Simulation summary

crystal & symmetry & method & ρ_calc [g/cc] & energy relative to the most stable decomposition products [meV atom⁻¹] & cohesive energy [eV per atom] & D(EF) [per eV per atom] \\
\hline
orthorhombic Ti3C & No. 71 & r2SCAN & 4.42 & 80 & 5.90 & 0.90 \\